Simulation summary

When Mn2VO6 [P42/mnm] is calculated with r2SCAN+U, the lead of parallel spins over the best other order is 16 meV per magnetic atom.
We ran HSE06+D3 on ordered Zr0.5Ti0.5S2 [P2/m] and found that its volume is 20 Å³/atom.
We ran DFT (r2SCAN) on K4MgTe3O12 [R-3m] and found that its calculated band gap is 0.0 eV.
When pyrite-type OsTe2 is calculated with r2SCAN+rVV10, the density is 11.19 g/cm³, the energy above competing phases is -150 meV/atom, the cohesive energy is 4.68 eV/atom and the states at Fermi level is 0.02 per eV per atom.